[r2SCAN] Pt2Si [#139]: total magnetic moment per atom = 0.0 Bohr magnetons per atom
[r²SCAN+rVV10] Ga2Sn2O5 [#13]: total magnetic moment per atom = 0.0 Bohr magnetons per atom
[r2SCAN] Hf3PtC2 [#63]: total magnetic moment per atom = 0.0 Bohr magnetons per atom
[r2SCAN] ZrBeB [#194]: total magnetic moment per atom = 0.0 Bohr magnetons per atom